Simulation summary

When a free-standing (101) film of 8 cation layers cut from polar orthorhombic (Pca21) Hf0.5Zr0.5O2 (polar axis c, Hf and Zr in alternate planes, with 3 H2O taken up on each face and 1 × (H⁺ taken off on the positive face and H⁺ added on the negative face) per 37 Å² cell) is calculated with r2SCAN+rVV10 (remark: not checked against measurements), the interlayer relaxation between cation layers 4 and 5 relative to the bulk (numbered from the positive polar surface) is 0.4 %, the interlayer relaxation between cation layers 5 and 6 relative to the bulk (numbered from the positive polar surface) is -0.5 % and the interlayer relaxation between cation layers 6 and 7 relative to the bulk (numbered from the positive polar surface) is 0.5 %.